compound	symmetry	system	method	remark	result
the aqueous cleavage of the Si-O bond of Si(OSiH3)3-OH (a cluster model of SiO2) by HF with H3O⁺	-	3 further explicit waters, etchant at 1 mol/L, its parts already together, associative path	r²SCAN-D4/SMD//B3LYP-D4	this method missed its lab check; in ωB97M-V/SMD it lies below a neighboring minimum, so is no barrier from that side	Gibbs energy of the second transition state relative to the separated reactants (H transfer, 25 °C) 40.4 kJ/mol
bare Cu(111) surface	-	reaction Ru(tmm)(CO)3 → Ru(tmm)(CO)2* + CO* (Ru(tmm)(CO)3 = tricarbonyl(trimethylenemethane)ruthenium) at a full inhibitor layer of iodoethane (bound by EtI → C2H5* + I*; 2.7 per nm²), cell footprint 1.48 nm², gas pressure set to 10 Pa	transition-state theory on optB88-vdW//r²SCAN+rVV10	not checked against measurements; from a constrained structure, not a true saddle; with estimated vibrations	Arrhenius activation energy of the reaction from the adsorbed state (250 °C) 1.32 eV; log10 of the rate constant of the reaction from the adsorbed state in s⁻¹ (250 °C) 0.3; log10 of the reverse rate constant in s⁻¹ (250 °C) 5.5; log10 of the forward rate per site in s⁻¹, ignoring the reverse reaction (250 °C) -9.1
Zr5Sb4	P63/mcm, hexagonal	-	r2SCAN	-	lattice constant a 8.825 Å; lattice constant c 5.941 Å
gaseous Fe(PF3)3	-	-	PBE0-D3(BJ)	-	energy of the broken-symmetry singlet relative to the triplet 64.8 kJ/mol
monoclinic hafnium oxide	-	Be(Hf) defect, total spin moment of 0 μB in the 0 charge state and 1 μB in the -1 charge state, with a metastable structure in the 0 charge state	HISS	it has rearranged away from the named sites; the same atoms are lower as another defect; a lower electronic state was found; one charge is never the lowest (negative U); the host also self-traps holes; such barriers missed their lab check, and real ones can be far lower	classical capture barrier from the configuration-coordinate curves (hole capture at charge -1) 0.41 eV
substrate-free 1L-InSe with one adsorbed Al atom	-	-	r²SCAN+rVV10	depends on the cell's size; the same atoms are lower as another defect; not checked against measurements	formation energy when neutral (from fcc Al) 2.46 eV
gas-phase dissociative attachment (e + Rh(CO)(PF3) → CO + Rh(PF3)⁻)	-	-	PBE0-D3(BJ)//ωB97X-D3(BJ)	not checked against measurements	thermochemical threshold energy at 0 K 0.36 eV
the gas-phase dissociation ZnCl(NiPr2)⁻ → ZnCl⁻ + NiPr2	-	-	ωB97M-V//ωB97X-D3(BJ)	not checked against measurements	dissociation energy at 0 K 1.26 eV
gallium nitride	-	Sr(Ga) defect, spin state with total moment 1 μB for defect charge 0 and 0 μB for defect charge -1	r²SCAN + one-dimensional multiphonon theory with HSE06 coupling	from an extrapolated curve; near or past the s-wave limit, so it only shows fast capture; such values missed their lab check badly, and real capture can be far faster	direct multiphonon capture cross-section at 300 K (hole capture at charge -1) 9.7e-14 cm²
gas-phase reaction WO2Me2 → WO2Me + Me	-	-	a collision-limit estimate on ωB97M-V//PBE0-D3(BJ)	not checked against measurements	log10 of an upper bound on the high-pressure rate constant in s⁻¹ (200 °C) -19.2; log10 of an upper bound on the high-pressure rate constant in s⁻¹ (300 °C) -12.6; log10 of an upper bound on the high-pressure rate constant in s⁻¹ (400 °C) -8.0
polar orthorhombic (Pca21) ZrO2 with Y on 6.25% of the cation sites, Ce on 3.12% of the cation sites and compensating vacancies on 1.56% of the O sites	-	stress-free, one quasi-random Zr29Y2CeO63 cell, uniform polarization reversal with oxygen crossing the cation planes, through Pbcm	r2SCAN	not checked against measurements	switching barrier 142.8 meV per formula unit; energy of the reversed state relative to the start, with the dopants left in place 13.3 meV per formula unit; spontaneous polarization (half the charge switched along c) 69.4 μC/cm²
MoOCl4(a) → MoCl4(a) + O(a) on the Mo(110) surface with a preadsorbed hydrogen density of 10.7 atoms/nm²	-	1.12 nm² surface supercell	harmonic transition-state theory on rev-vdW-DF2	this method missed its lab check on clean surfaces' barriers; an adsorbed state may be short-lived; it may split as it lands; the layer rearranges into a higher form than its reference, and a lower one may exist; no saddle, as the path falls straight to the products; may be too fast, as any rise to the separated fragments isn't counted	log10 of the forward rate constant in s⁻¹ (200 °C) 10.2; log10 of the forward rate constant in s⁻¹ (300 °C) 10.5; log10 of the forward rate constant in s⁻¹ (400 °C) 10.8
bare W(110) surface	-	reaction SiMe2Cl2 → SiC2H6* + Cl* + Cl* (SiMe2Cl2 = dichlorodimethylsilane), 1.13 nm² surface unit cell	optB88-vdW//r²SCAN+rVV10	not checked against measurements	reaction energy (from the separated reactants to the adsorbed products, with the surface annealed) -3.02 eV
electron-impact fragmentation of SiCl2(C2H4) gas into a rearranged SiCl(C2H4)⁺ cation and the atomic anion Cl⁻	-	-	r²SCAN-D4//ωB97X-D3(BJ)	not checked against measurements	thermochemical threshold energy at 0 K 8.43 eV
Si3Ge:Sn (P-4m2, [Sn] = 7.5×10²⁰ cm⁻³, 2.08% of Si sites)	-	ordered alloy, periodic array of neutral dopants, site beside 2 Si and 2 Ge, at the undoped r2SCAN lattice, site symmetry mm2	r2SCAN	not checked against measurements; another form is close in energy, and other methods may prefer it	mean nearest-neighbor distance of Sn 2.549 Å; shortest nearest-neighbor distance of Sn 2.535 Å; longest nearest-neighbor distance of Sn 2.563 Å; displacement of Sn from the lattice site 0.00 Å; mean nearest-neighbor distance of the replaced atom in the undoped host 2.379 Å; mean linear lattice strain if the cell were freed 0.304 %
Mo(NH3)Cl4 bound to the (001) face of β-Mo2N terminated by both molybdenum and nitrogen	-	-	rev-vdW-DF2	-	shortest bond from adsorbate Mo to surface Mo 2.89 Å; shortest bond from adsorbate Cl to surface Mo 2.47 Å; longest Mo-Cl bond length within the adsorbate 2.46 Å; Mo-N bond length within the adsorbate 2.27 Å; N-H bond length within the adsorbate 1.02 Å
gaseous chlorodimethylgallium (GaMe2Cl)	-	Ga atom (bonded to 2 C and Cl), free molecule	r²SCAN+rVV10	-	bond length Ga-C 1.94 Å; bond length Ga-Cl 2.17 Å
IGZO	P2/m, monoclinic	Cr(Ga) defect, cation-ordered structure, total magnetic moment 1 μB for q = +2 and 2 μB for q = +1	DD-r²SCAN	-	transition level above valence band (+2/+1) 0.64 eV; transition level below conduction band (+2/+1) 3.44 eV
an isolated pair of neutral O and Re atoms	-	lowest electronic state found, head-on collision, by centre-of-mass energy	scalar-relativistic PBE0	not checked against measurements	distance of closest approach (at 300 eV) 0.677 Å; distance of closest approach (at 1000 eV) 0.4799 Å; distance of closest approach (at 3000 eV) 0.3263 Å
aqueous-phase [NbO(O2)2(H2O)2]−	-	roughly pentagonal bipyramidal, singlet, ligand bound by 4 O; ligand, in any protonation state: peroxide	B3LYP-D4/C-PCM with no outer waters	-	O-H bond length of the most positive H 0.972 Å; zero-point energy 163.6 kJ/mol; coordination number of Nb 7
distorted cubic TaN(100), bare, with adsorbed Mo(CO)6	-	molecular adsorption, coverage 0.65 nm⁻²	r²SCAN+rVV10	this method missed its lab check; a lower magnetic state wasn't used; the thin slab distorts; the surface is metastable, as it has a lower form	adsorption energy (negative if bound) -3.48 eV
CCCC(a) → 2 C2(a) over the Co/Si-terminated CoSi(100) facet	-	-	harmonic transition-state theory on optB88-vdW//rev-vdW-DF2	the same calculation in rev-vdW-DF2 missed its lab check on barriers	log10 of the forward rate constant in s⁻¹ (200 °C) 0.4; log10 of the forward rate constant in s⁻¹ (300 °C) 2.5; log10 of the forward rate constant in s⁻¹ (400 °C) 3.9; log10 of the backward rate constant in s⁻¹ (300 °C, per site at unit coverages) 3.0
LaMg4Cu	P-62m, hexagonal	after r2SCAN structural relaxation	HSE06 + Boltzmann transport with a constant mean free path	the same calculation in r2SCAN missed its lab check; so anisotropic that a polycrystal's value can lie far from the mean	ordinary weak-field Hall coefficient at 295 K (negative if electron-like) (field along a) 1.55 ×10⁻¹⁰ m³/C; ordinary weak-field Hall coefficient at 295 K (negative if electron-like) (field along c) 9.10 ×10⁻¹⁰ m³/C; ordinary weak-field Hall coefficient at 295 K (negative if electron-like) (averaged over directions) 4.07 ×10⁻¹⁰ m³/C
gaseous RhI4	-	name: rhodium tetraiodide	binary-encounter-Bethe (BEB) theory on Hartree-Fock orbitals with an ωB97M-V threshold	not checked against measurements; its ionization threshold is unsure; Hartree-Fock's electronic state may differ from DFT's	electron-impact ionization rate coefficient (Maxwellian electrons, kT = 2 eV) 1.1e-15 m³/s; electron-impact ionization rate coefficient (Maxwellian electrons, kT = 3 eV) 8.1e-15 m³/s; electron-impact ionization rate coefficient (Maxwellian electrons, kT = 5 eV) 4.6e-14 m³/s; electron-impact ionization rate coefficient (Maxwellian electrons, kT = 10 eV) 2e-13 m³/s
parallel-stacked SnSe2 (top)/GaSe (bottom) bilayer in the AbbA CaB configuration	-	atomic planes listed from the bottom, A/B/C for anions, layers strained to share one in-plane unit cell	optB86b-vdW	not checked against measurements	electrostatic potential step (vacuum above minus below) -22.1 mV; interlayer shear mode of rigid layers 13.6 cm-1; interlayer breathing mode of rigid layers 24.7 cm-1
bare Si(100), with buckled dimers (p(2×2))	-	F atom (bonded to Si of the surface; one of 3 alike) of reacted SF6 (split into F3S (on Si) and 3 × F (on Si)), coverage 0.85 per nm²	r²SCAN on r²SCAN+rVV10 geometries	other products may be lower	Bader charge of F (ground state) -0.85 e; Bader charge of F (with the core hole, counting its charge) -0.05 e; adsorbate's gain of Bader electrons with the core hole (which overstates the charge transfer) 0.15
rutile-type TiO2	-	(101) film strained 25% of the way to the lattice of RhO2, space group P21/c, the ideal rutile cell's axes	LDA	the same calculation in r2SCAN+rVV10 missed its lab check; r2SCAN+rVV10 missed a lab check of how strain shifts anatase's soft mode; undoped rutile TiO2 comes out much too soft	soft-mode frequency along a 128 cm-1; soft-mode frequency along b 138 cm-1; soft-mode frequency along c 128 cm-1; soft-mode share of the ionic permittivity along a 0.48; soft-mode share of the ionic permittivity along b 0.96; soft-mode share of the ionic permittivity along c 0.57
Si-O bond cleavage in Si(OH)3-OH by HF in aqueous solution	-	no further explicit waters, etchant at 1 mol/L, associative path	ωB97M-V/SMD//B3LYP-D4	this method missed its lab check; in ωB97M-V/SMD it lies below a neighboring minimum, so is no barrier from that side	Gibbs energy of the second transition state relative to the separated reactants (Si-O breaks, 25 °C) 2.3 kJ/mol
transition state for gas-phase abstraction from AlCl3 by atomic hydrogen to give AlCl2 and HCl	-	doublet pathway	ωB97X-D3(BJ)	-	magnitude of the imaginary frequency 627 cm-1; Al-H distance (additional bond between the two reactants) 1.98 Å; Al-H Mayer bond order (additional bond between the two reactants) 0.32; total Hirshfeld charge on the first reactant's atoms -0.08 e; net spin population on the first reactant's atoms 0.88
an isolated pair of neutral Br and Lu atoms	-	lowest electronic state found, positive if the Lu end is positive	scalar-relativistic r²SCAN	-	dipole moment (0.35 Å apart) -2.09 D; dipole moment (0.4 Å apart) -2.08 D; dipole moment (0.45 Å apart) -1.99 D; dipole moment (0.5 Å apart) -0.41 D; dipole moment (0.6 Å apart) 3.19 D; dipole moment (0.7 Å apart) 1.89 D
amorphous Al2O3 with 7.2 OH/nm²	-	reaction C6H6N* + H2 → aniline + H* at a full inhibitor layer of aniline (bound by aniline + OH* → C6H6N* + H2O; 4.5 per nm²), 1.11 nm² surface unit cell	optB88-vdW//r²SCAN+rVV10	r2SCAN+rVV10 missed its lab check on layers' densities and losses; one patch of a glass that a learned potential made; the slab has a lower form	activation barrier (from the adsorbed state) 1.76 eV; transition-state energy (relative to the separated reactants) 1.66 eV; reaction energy (from the separated reactants to the adsorbed products) 1.01 eV; reaction energy (from the separated reactants to the separated products) 1.68 eV; desorption energy of the gaseous product 0.66 eV
amorphous In-Ga-Zn oxide (In:Ga:Zn = 1:2:1)	-	Zn atom (bonded to 4 O; to 5 O without the defect; 3.59 Å from the defect) at an O vacancy holding one H (charge -1; as H on metal; the missing O was bonded to 1 In and 2 Ga; nearest metals Ga at 1.9 Å, In at 2.5 Å, Ga at 2.7 Å, In at 3.0 Å and In at 3.6 Å)	r2SCAN	not checked against measurements; a learned potential made the glass; metals trap two of the electrons, and in HSE06 such forms are almost never as stable as charge +1; includes a lasting rearrangement of the glass; without the cell's charged background, about 0.2 eV higher per unit of positive charge; with the core hole its sign may differ	initial-state Zn 1s binding-energy shift (relative to its element's mean in the defect-free film) 0.42 eV; initial-state Zn 1s binding-energy shift (relative to the same atom without the defect) 0.40 eV